Calculated properties

We ran r²SCAN on NiSc5SnTl2 (Cmcm, #63) and found that its formation energy is -0.50 eV atom⁻¹.